Computed values

Calculations on the band of the O-H stretch of weakly hydrogen-bonded OH bonded to Si (the lower in wavenumber of 2 such; one mode per cell) at the reacting site before the step O-HfCl3* + O → O-HfOCl2* + Cl (earlier: HfCl4 binds at O-H and loses Cl as HCl) on α-cristobalite SiO2(101) with 4.9 single silanols per nm² (1.6 nm² cell) with rev-vdW-DF2 (remark: not checked against measurements) yield an infrared intensity per cell for polarization perpendicular to the surface of 13 km/mol. Calculations on the band of the symmetric Si-Cl stretch of Cl bonded to Si (mixed with the motion of the slab's own bonds; Ge-Si stretch of Si bonded to three Cl and Ge; the lower in wavenumber of 2 such; one mode per cell) at the reacting site after the step SiHCl3(g) → SiCl3* + H* (at the two atoms of one dimer (bare Si and bare Ge)) on bare Si(001)-2×1 (cell covering 2.4 square nanometres) with DFT-PBEsol (remark: not checked against measurements; the product may have lower forms; less sure, as it couples to atoms that were held; rough, from few k-points) yield an IIR per cell (in-plane, x + y) of 2.9 km/mol. Calculations on the band of the antisymmetric N-H stretch of hydrogen-bonded NH2 bonded to Si (6 modes per cell) at the reacting site before the step N-H* + HfCl4 → N-HfCl3* + HCl on β-Si3N4(10-10) surface terminated with 4.5 NH2 and 4.5 NH per nm² (cell covering 1.3 square nanometres) with r2SCAN+rVV10 (remark: not checked against measurements) yield an infrared intensity per cell for polarization perpendicular to the surface of 0.1 km/mol. Calculations on the band of the Ga-O stretch of OH bonded to Ga (one mode per cell) at the reacting site after the step O-MoO2Cl* + H2O → O-MoO2(OH)* + HCl (earlier: MoO2Cl2 binds at O-H and loses Cl as HCl) on a-InGaZnO4 (6.9 OH/nm²) (cell covering 1.2 square nanometres) with r2SCAN+rVV10 (remark: not checked against measurements; one small patch, and a learned potential made the glass; the product may have lower forms) yield an infrared intensity per cell for polarization perpendicular to the surface of 20 km/mol. With r2SCAN+rVV10, we obtain for the band of the antisymmetric N-C stretch of CH3 bonded to N (mixed with the rock of CH3 bonded to N; one mode per cell) at the reacting site before the step NMe2* + H* → HNMe2 (earlier: HNMe2 dissociates at a bond to H) on bare Mo(110) (1.1 nm² cell) (remark: not checked against measurements) an infrared intensity per cell for polarization perpendicular to the surface of 0.0 km/mol. Calculations on the band of the Ir-C stretch of CH3 bonded to Ir (one mode per cell) at the reacting site after the step Pt(MeCp)Me3 → Pt(MeCp)Me2* + Me* on bare Ir(111) (1.0 nm² cell) with r2SCAN+rVV10 (remark: not checked against measurements; other bonds also changed, which the equation doesn't show; the product may have lower forms) yield an infrared intensity per cell for polarization perpendicular to the surface of 0.0 km/mol.